Simulation summary

Calculations on the recoil ejection of SiF from the surface of dimerized Si(100) (2×1) carrying 0.8 F atoms/nm² on former H sites of an adlayer of one H per dimer atom (kick along the outward normal to the group SiF as a whole, which has 3 Si-Si bonds to the surface and whose Si lies 1.51 Å below the highest atom, 1.18 nm² cell at 0 K, one trajectory after a recoil of 8.685 eV) with r2SCAN molecular dynamics yield an outward normal displacement Δz of SiF at 103.3 fs of 3.51 Å and an outward normal displacement Δz of SiF at 131.8 fs of 4.00 Å.
Calculations on the recoil ejection of SiF from the surface of Si0.5Ge0.5(100)-(2×1), with one H on each dimer atom, then modified (H replaced by F: 3.3 per nm²) (kick along the outward normal to the group SiF as a whole, which has 3 Si-Ge bonds to the surface and whose Si lies 1.52 Å below the highest atom, 1.22 nm² cell at 0 K, one trajectory after a recoil of 7.502 eV) with r2SCAN molecular dynamics yield an outward normal displacement Δz of SiF at 107.8 fs of 3.51 Å, an outward normal displacement Δz of SiF at 134.8 fs of 4.01 Å and an outward normal displacement Δz of SiF at 166.3 fs of 4.51 Å.
With r2SCAN molecular dynamics, we obtain for the recoil ejection of SiF from the surface of a-Si3N4 with F and NH after structural rearrangement (kick along the outward normal to the group SiF as a whole, which has 3 Si-N bonds to the surface and whose Si lies 1.49 Å below the highest atom, 1.16 nm² cell at 0 K, one trajectory after a recoil of 16.52 eV) (remark: a learned potential made the glass) an outward normal displacement Δz of SiF at 6.61 fs of 0.53 Å, an outward normal displacement Δz of SiF at 13.58 fs of 1.02 Å, an outward normal displacement Δz of SiF at 22.93 fs of 1.54 Å, an outward normal displacement Δz of SiF at 33.41 fs of 2.01 Å, an outward normal displacement Δz of SiF at 46.91 fs of 2.52 Å and an outward normal displacement Δz of SiF at 63.41 fs of 3.04 Å.